First-principles data

Task: estimate the DFT-PBEsol result for the (100) facet of rutile (titanium dioxide) (9.2 Å slab).
Answer: E_vac − E_CBM 5.2 eV
When TiO2 (rutile, P42/mnm) is measured, the electron affinity is 4 eV (single crystal, vacuum-reduced n-type, derived using Au work function 4.9 eV, Au Schottky barrier height).

Q: What does PET-OMAD-S (machine-learned potential) give for ScTiN2 (space group No. 156)?
A: The formation enthalpy is -2.0 eV atom⁻¹.

Task: estimate the DFT-PBEsol result for a (001)-oriented lithium nickel oxide surface (space group No. 141) (6.3 Å slab) (remark: doubtful: it includes the strain energy of another functional's geometry).
Answer: specific surface energy 1.5 J m-2

Q: What does r2SCAN+D3(BJ) give for a (100)-oriented CaSrO4 surface (space group No. 97) (12.1 Å slab)?
A: The specific surface energy is 1.3 J m-2.

Q: What does PBE+D3 give for In9Ga3Se6TeS5 (space group No. 157) (remark: doubtful: it includes the strain energy of another functional's geometry)?
A: The mixing enthalpy with respect to P3m1 In3GaSe2S2 and P3m1 In3GaSe2Te2 is -0.232 meV per atom.

Q: What does BLYP give for a (001)-oriented δ′-dititanium nitride surface (space group No. 141) (6.7 Å slab) (remark: doubtful: it includes the strain energy of another functional's geometry)?
A: The specific surface energy is 1.5 J m-2.

Task: estimate the DFT (r2SCAN) result for a (110)-oriented CrB-type YGe surface (12.0 Å slab).
Answer: vacuum work function 2.4 eV

Task: estimate the DFT-PBE result for the (100) surface of monoclinic AlNbO4 (space group C2/m) (11.6 Å film) (remark: doubtful: it includes the strain energy of another functional's geometry).
Answer: specific surface energy 1.4 J m-2

Q: What does DFT-PBEsol give for TiPd2PtSi3Ge (space group No. 6)?
A: The crystallographic density D_x is 8.439 g/cc, the mean distance to the closest neighbouring atom is 2.475 Å, the lattice parameter a is 5.830 Å, the lattice constant b is 3.200 Å, the c is 6.462 Å and the conventional unit cell angle β is 90.44 °.

Task: estimate the DFT-PBE result for the (11-20) surface of Al2GaP2As (space group P3m1) (7.9 Å film).
Answer: mean distance to the closest neighbouring atom 2.369 Å, film thickness t from the outermost nuclear positions 6.652 Å and shortest interatomic distance 2.333 Å

Q: What does SCAN give for SnSi7C8 (space group No. 6)?
A: The theoretical largest E_g near the Fermi energy is 1.855 eV and the theoretical HOMO-LUMO gap is 1.855 eV.

Q: What does PBE0@PBE give for Mg2ZnO3 (space group No. 71)?
A: The theoretical E_g is 5.2 eV.

Task: estimate the DFT-PBEsol result for a (100)-oriented YCo2Ge2 surface (space group No. 139) (7.8 Å slab).
Answer: DOS within ~0.2 eV of E_F 0.840 states/eV per atom

Task: estimate the DFT (r2SCAN) result for the (110) surface of AgO4I (space group I-42m) (14.7 Å film).
Answer: ionization potential (IP) 6.9 eV

Task: estimate the vdW-DF-C09 result for a neutral V_Ir center (site 2 of 2) in Ir2PtNiSi4 (space group No. 6) (supercell size: 32 atoms, reference: pure elements) (remark: doubtful: it includes the strain energy of another functional's geometry).
Answer: E_form 2.5 eV

Q: What does DFT-PBE give for a (10-10)-oriented Pb2CGe surface (space group No. 186) (7.1 Å slab)?
A: The vacuum work function is 4.2 eV.

Task: estimate the DFT-PBEsol result for a (100)-oriented ThCr2Si2-type BaPd2As2 surface (8.9 Å slab).
Answer: mean distance to the closest neighbouring atom 2.625 Å, film thickness t from the outermost nuclear positions 6.991 Å and shortest interatomic distance 2.479 Å

Task: estimate the DFT-PBEsol result for an Al_Si center in orthorhombic platinum silicide (space group No. 62) (Al doping level: 12.5%).
Answer: lattice parameter a 5.562 Å, lattice constant b 3.606 Å, c 5.954 Å, doped-site bond distance d_avg, averaged over the 8 nearest neighbours 2.633 Å and relative change in volume per atom 0.224 %

Q: What does HSE03 give for a P_Si center (site 4 of 7) in Ge5Si7 (space group No. 156) (1 out of 21) (remark: doubtful: the k-mesh, or the interpolation on it, may be too coarse)?
A: The total spin moment m_s of the cell is 1 μ_B and the largest on-site spin moment is 0.044 μ_B.

Task: estimate the rigid-ion Morse (force field) result for SnGeO4 (space group I41/a).
Answer: cell volume per atom 11 Å3/atom

Q: What does DFT-PBEsol give for In2Ga2P3Bi (space group No. 8)?
A: The lattice parameter a is 13.86 Å, the lattice constant b is 4.090 Å, the c is 7.231 Å, the crystallographic density D_x is 5.521 g/cc, the mean distance to the closest neighbouring atom is 2.459 Å and the conventional unit cell angle β is 99.98 °.

Q: What does DFT-PBE give for a (110)-oriented rocksalt sodium iodide surface (9.0 Å slab) (remark: doubtful: it includes the strain energy of another functional's geometry)?
A: The specific surface energy is 0.2 J m-2.

Q: What does rev-vdW-DF2 give for an atomically thin sheet of Sb4Se3Te3 (space group No. 8) (thickness 1 layer) (remark: doubtful)?
A: The ionization potential (IP) is 5.4 eV.

Q: What does vdW-DF give for a neutral V_Si center (10-fold site) in ZrTa2Si6 (space group No. 21) (supercell size: 36 atoms, reference: pure elements) (remark: doubtful: it includes the strain energy of another functional's geometry)?
A: The E_form is 1.9 eV.